crystal & system & functional & remark & mean energy of the second-lowest minority-spin Ti d level in the conduction band (above the valence band edge) [eV] & bottom of the second-lowest minority-spin Ti d level in the conduction band (above the valence band edge) [eV] & top of the second-lowest minority-spin Ti d level in the conduction band (above the valence band edge) [eV] & filling of the second-lowest minority-spin Ti d level in the conduction band [%] & share on Ti of the second-lowest minority-spin Ti d level in the conduction band [%] \\
\hline
InGaZnO4 (R3m) with Ti on 25% of the In sites (3.1×10²¹ cm⁻³) & crystal with Ga and Zn in separate layers, periodic array of neutral dopants, at the undoped r2SCAN lattice, no spin-orbit coupling & LAK on r²SCAN geometries & not checked against measurements; dopant states pin the Fermi level, so the carrier count is an estimate & 5.27 & 4.12 & 7.43 & 0.0 & 60 \\
β-Ga2O3 (C2/m) with Ti on 2.5% of the Ga sites (9.5×10²⁰ cm⁻³) & periodic array of neutral dopants, site beside 6 O, at the undoped r2SCAN lattice, no spin-orbit coupling & TASK on r²SCAN geometries & not checked against measurements & 6.80 & 6.69 & 6.96 & 0.0 & 60 \\